Computed values

| Formula | Symmetry | Case | Theory | Calculated band gap Eg [eV] |
|---|---|---|---|---|
| NiNaO₆I | P312 | (112̄0) face, film 9.9 angstroms in thickness | PBEsol | 0.34 |
| Ba₄GeTeI₂ | P2/m | - | HSE06 | 0.60 |